DFT results

At the HSE06 hybrid DFT level, a neutral Cu interstitial in Fe2P2O7 (space group P21/c) (44-atom cell, from the pure elements) (remark: doubtful: it includes the strain energy of another functional's geometry) shows a ΔEf of 4.00 eV.
According to SevenNet-l3i5 (machine-learned potential), a neutral boron monovacancy in AlBN2 (space group P3m1, trigonal) (36-atom supercell, elemental reference states) has a ΔEf of 3.89 eV.
At the DFT (PBEsol) level, neutral titanium on the copper site in Ti2MnIr2CuGa2 (space group P-4m2, tetragonal) (32-atom supercell, elemental reference states) shows a ΔEf of 0.20 eV.
According to TM, a neutral native gallium interstitial in Sr2Au4Ga3Al intermetallic (space group P-4m2, tetragonal) (30-atom supercell, elemental reference states) (remark: doubtful: it includes the strain energy of another functional's geometry) has a ΔEf of 1.14 eV.
According to r²SCAN+D3(BJ)-ATM, a neutral sulfur monovacancy (site 2 of 8) in Hf2ZrTiS8 (hafnium zirconium titanium sulfide) (space group P3m1, trigonal) (36-atom supercell, elemental reference states) (remark: doubtful) has a ΔEf of 4.47 eV.
At the r2SCAN meta-GGA level, a neutral Bi vacancy (site 1 of 2) in LaBi2AlO6 (space group R3) (30-atom cell, from the pure elements) shows a ΔEf of 4.80 eV.
According to DFT (PBEsol), neutral platinum on the manganese site in BaMnPtO6 (barium manganese platinum oxide) (space group P312, trigonal) (54-atom supercell, elemental reference states) has a ΔEf of 3.82 eV.
At the MACE-MPA-0 (machine-learned potential) level, a neutral nitrogen interstitial in TaNb6In intermetallic (space group Pm-3, cubic) (32-atom supercell, elemental reference states) shows a ΔEf of -1.55 eV.
According to r2SCAN meta-GGA, a neutral Sc vacancy (next to 1 As, 2 Bi and 3 Se) in Sc4BiAsSe2 (space group P2/m) (32-atom cell, from the pure elements) has a ΔEf of 1.38 eV.
At the r2SCAN meta-GGA level, a neutral In vacancy (site 3 of 4) in In4Ga2PAs5 (space group Pmm2) (24-atom cell, from the pure elements) shows a ΔEf of 3.92 eV.
At the r²SCAN+D3(BJ) level, a neutral tellurium monovacancy (site 3 of 3) in a sheet of Bi2Te3 (bismuth telluride) (Bi-rich environment, 30 atoms per supercell) (remark: doubtful: it includes the strain energy of another functional's geometry) shows a ΔEf of 1.29 eV.
At the HSE06 hybrid DFT level, a neutral selenium monovacancy (site 2 of 3) in Pb4Sn2S3Se3 (space group Pmm2, orthorhombic) (24-atom supercell, elemental reference states) (remark: doubtful: it includes the strain energy of another functional's geometry) shows a ΔEf of 2.15 eV.
At the r2SCAN meta-GGA level, a neutral chromium monovacancy (site 2 of 2) in Cr4AuGaC2 (chromium gold gallium carbide) (space group P-6m2, hexagonal) (32-atom supercell, elemental reference states) (remark: doubtful: the cells may be in different spin or electronic states, so their differences needn't come from the stated change) shows a ΔEf of -0.79 eV.
At the SevenNet-l3i5 (machine-learned potential) level, a neutral F interstitial in tetragonal PdO (space group P42/mmc) (32-atom cell, O-rich) shows a ΔEf of -0.32 eV.
At the r2SCAN meta-GGA level, a neutral copper monovacancy (site 6 of 6) in Mg3Cu8In intermetallic (space group Cm, monoclinic) (36-atom supercell, elemental reference states) (remark: doubtful: it includes the strain energy of another functional's geometry) shows a ΔEf of 1.05 eV.
At the r²SCAN+D3(BJ)-ATM level, a neutral native zinc interstitial in CdZn2STe2 (space group I-4m2, tetragonal) (30-atom supercell, elemental reference states) (remark: doubtful: it includes the strain energy of another functional's geometry) shows a ΔEf of 1.68 eV.
According to r2SCAN meta-GGA, neutral palladium on the hafnium site (next to 6 Hf, 4 Pd and 5 Si) in Hf3PdNiSi3 (hafnium palladium nickel silicide) (space group Amm2, orthorhombic) (48-atom supercell, elemental reference states) has a ΔEf of 1.52 eV.
At the r²SCAN+rVV10 level, a neutral zinc monovacancy (next to 2 S and 2 Se) in CdZn3S3Se (space group Pma2, orthorhombic) (32-atom supercell, elemental reference states) shows a ΔEf of 4.07 eV.
At the r2SCAN meta-GGA level, a neutral silver monovacancy (site 2 of 2) in LiAg3I4 (lithium silver iodide) (space group I-42m, tetragonal) (32-atom supercell, elemental reference states) shows a ΔEf of 0.99 eV.
According to HSE06 hybrid DFT, a neutral Cd-on-Te antisite (site 1 of 2) in Cd4Se3Te (space group P3m1) (48-atom cell, from the pure elements) (remark: doubtful: it includes the strain energy of another functional's geometry) has a ΔEf of 3.49 eV.
At the SevenNet-l3i5 (machine-learned potential) level, a neutral O interstitial in SrCa2Pt (space group Pnma) (32-atom cell, from the pure elements) shows a ΔEf of -5.23 eV.
According to N12, a neutral Sc vacancy in ScPd5Si (space group P4/mmm) (28-atom cell, from the pure elements) (remark: doubtful: it includes the strain energy of another functional's geometry) has a ΔEf of 5.01 eV.
At the r²SCAN+rVV10 level, neutral iron on the cobalt site (next to 12 Co) in FeCo7 intermetallic (space group Fm-3m, cubic) (Fe-rich environment, 32 atoms per supercell) shows a ΔEf of 0.00 eV.
According to MACE-MPA-0 (machine-learned potential), a neutral Ti vacancy in Ti2Pt9Ge (space group P4/mmm) (24-atom cell, from the pure elements) has a ΔEf of 3.77 eV.